First-principles data

Calculations on La2 Te1 (#63) with r2SCAN+rVV10 yield a ratio of absorption cross-section to particle volume for a small sphere suspended in water at wavelengths of 400 to 700 nm of 29 μm²/μm³ and a ratio of absorption cross-section to particle volume for a small sphere suspended in water at wavelengths of 700 to 1350 nm of 6.5 μm²/μm³.

With r2SCAN+rVV10, we obtain for C₁₅H₁₆O₄S (#2) a mean Bader charge on carbon atoms of 0.07 e, a mean Bader charge on hydrogen atoms of 0.05 e, a mean Bader charge on oxygen atoms of -1.29 e and a mean Bader charge on sulfur atoms of 3.19 e.

Calculations on Bi2 Li3 Nd1 (#164) with r2SCAN yield a closest Li–Bi contact distance of 2.81 angstrom, a NN Li–Li separation of 2.92 angstrom and a closest Nd–Bi contact distance of 3.31 angstrom.

Calculations on Ba3 O9 Rh2 (#167) with r2SCAN yield an E_above_hull of 0.0 meV atom⁻¹, a cohesive energy E_c of 4.84 eV atom⁻¹ and a density of 6.31 g/cm^3.

With r2SCAN, we obtain for Ni2 Rh1 Se2 (#2) a mean Bader charge on nickel atoms of 0.32 e, a mean Bader charge on rhodium atoms of -0.01 e and a mean Bader charge on selenium atoms of -0.32 e.

With r2SCAN+rVV10, we obtain for Nb1 Ra1 Rb1 S4 (#11) an atomic volume of 31.4 Å^3/atom.

With r2SCAN+rVV10, we obtain for C₁₀H₆N₂O₄S₂ (#14) a carbon 2p occupation number per atom of 2.3, a DOS-weighted average of E − E_VBM over occupied C 2p states of -6.21 eV, a hydrogen 1s occupation number per atom of 0.6, a DOS-weighted average of E − E_VBM over occupied H 1s states of -5.71 eV, an oxygen 2p occupation number per atom of 4.6 and a DOS-weighted average of E − E_VBM over occupied O 2p states of -4.30 eV.

With r2SCAN, we obtain for Au2 Ga2 La1 (#139) a ratio of absorption cross-section to particle volume for a small sphere suspended in water at wavelengths of 400 to 700 nm of 21 μm²/μm³ and a ratio of absorption cross-section to particle volume for a small sphere suspended in water at wavelengths of 700 to 1350 nm of 4.9 μm²/μm³.

Calculations on Fe3 Mn3 Si2 (#160) with r2SCAN yield a slope of ln(magnetic moment) vs. ln(volume) of 1.03 and an incompressibility K of 138 GPa.

With r2SCAN+U+rVV10, we obtain for Co1 I5 Rb2 (#107) a calculated VBM–CBM gap of 0.00 eV.

With r2SCAN+rVV10, we obtain for Cl5 Li1 Pu1 Tl1 (#15) an electron effective mass of 25.00 m_e.

Calculations on Cr3 Mn5 O16 (#8) with r2SCAN+U yield a C11 of 304 GPa, a C12 of 98.8 GPa, a C13 of 83.1 GPa, a C22 of 301 GPa, a C23 of 83.6 GPa and a C33 of 209 GPa.

Calculations on Tl4AgNp3O12 (Im-3m) with r2SCAN+U yield a heat of formation of -2.05 eV atom⁻¹.

Calculations on C3 Nb1 Ti2 (#62) with r2SCAN yield a L* of 70, a CIELAB a* of -2, a b* coordinate in CIELAB colour space of -5 and a CIELAB chroma C* of 5.

With r2SCAN, we obtain for Fe1 Ni1 Sn4 (#124) a mean Bader charge on iron atoms of -0.03 e, a mean Bader charge on nickel atoms of -0.37 e and a mean Bader charge on tin atoms of 0.10 e.

With r2SCAN+U, we obtain for Mn5 O8 (#12) a m_e* along b of 1.3 m_e, a conduction-band effective mass at 4° from the c axis of 9.2 m_e and an electron effective mass at 4° from the normal to the bc plane of 36 m_e.

Calculations on LaRh5SbP2 (P4/mmm) with r2SCAN yield an Im ε_inter at ħω = 0.5 eV of 26, an Im ε_inter at ħω = 0.75 eV of 48, an Im ε_inter at ħω = 1 eV of 36, an Im ε_inter at ħω = 1.25 eV of 25, an Im ε_inter at ħω = 1.5 eV of 15 and an Im ε_inter at ħω = 2 eV of 18.

Calculations on Y3Pt4Sn4 (Immm) with r2SCAN yield an unscreened Drude plasma frequency ħω_p of 3.75 eV, a smallest eigenvalue of the unscreened plasma frequency tensor of 2.40 eV, a lowest volume plasmon energy E_p of 11.59 eV, a solar absorptivity of the opaque material of 46 %, a luminous transmittance T_lum for a 10 nm thin film of 31 % and a width of the hyperbolic frequency range of 0.00 eV.

With r2SCAN, we obtain for Ga8 Rh1 Sc2 (#123) a scandium 3d density of states at the Fermi energy per eV per scandium atom of 0.45, a rhodium 4d density of states at the Fermi energy per eV per rhodium atom of 0.32, a gallium 4s density of states at the Fermi energy per eV per gallium atom of 0.064 and a gallium 4p density of states at the Fermi energy per eV per gallium atom of 0.20.

Calculations on O5 Pu2 Si1 (#15) with r2SCAN+U yield a maximum sphere-projected spin moment of 4.39 Bohr magnetons and an E(best non-AM order) − E(best AM order) of -1.3 meV per magnetic atom.

With r2SCAN+rVV10, we obtain for Rb3Ac3PuS8 (R-3m) a net spin moment of 0.27 μB/atom.

Calculations on Ge1 Pt1 Y1 (#187) with r2SCAN yield an Im ε_inter at ħω = 0.5 eV of 17, an Im ε_inter at ħω = 0.75 eV of 17, an Im ε_inter at ħω = 1 eV of 17, an Im ε_inter at ħω = 1.25 eV of 13, an Im ε_inter at ħω = 1.5 eV of 16 and an Im ε_inter at ħω = 2 eV of 17.

With r2SCAN, we obtain for As4 Hf1 Rh6 (#187) a hafnium electric field gradient (V_zz) of -9.89 ×10²¹ V/m², a η_Q(Hf) of 0.00, an absolute value of eQV_zz/h at the hafnium nucleus of 806 MHz and a highest-frequency Hf NQR line of 173 MHz.

With r2SCAN, we obtain for Al2 Nb1 Zr3 (#164) a modulus of rigidity of 61.3 GPa, an elastic modulus of 157 GPa, a ν of 0.28, a density of 5.92 g/cm^3, an incompressibility K of 118 GPa and an A^U of 0.24.

Calculations on Fe1 La2 N3 (#15) with r2SCAN yield an electron effective mass of 0.66 m_e.

Calculations on Ni1 Pt1 (#8) with r2SCAN yield a slope of ln(magnetic moment) vs. ln(volume) of 0.87 and an incompressibility K of 215 GPa.

Calculations on Pd1 Pt3 S6 Tl2 (#164) with HSE06 yield a calculated VBM–CBM gap of 0.81 eV.

Calculations on Ag2 S3 Si1 (#14) with r2SCAN yield a silicon electric field gradient (V_zz) of -2.66 ×10²¹ V/m² and a η_Q(Si) of 0.84.

Calculations on Na1 S7 Si1 Y3 (#173) with r2SCAN yield a bulk modulus K of 68 GPa.

Calculations on CrAsO4 (Imma) with r2SCAN+U yield a C11 of 181 GPa, a C12 of 45.1 GPa, a C13 of 44.1 GPa, a C22 of 240 GPa, a C23 of 52.0 GPa and a C33 of 236 GPa.

With r2SCAN, we obtain for Ca2 Ga4 Ir1 Pt3 (#115) an Im ε_inter at ħω = 0.5 eV of 69, an Im ε_inter at ħω = 0.75 eV of 67, an Im ε_inter at ħω = 1 eV of 37, an Im ε_inter at ħω = 1.25 eV of 26, an Im ε_inter at ħω = 1.5 eV of 26 and an Im ε_inter at ħω = 2 eV of 20.

With r2SCAN+U, we obtain for F6 In1 V1 Zn1 (#5) a K/μ of 3.24, a longitudinal sound velocity of 3.70 km/s, a shear-wave speed c_s of 1.73 km/s, a Debye velocity of 1.95 km/s, a θ_D of 229 K and a lower limit of lattice thermal conductivity of 0.62 W/mK.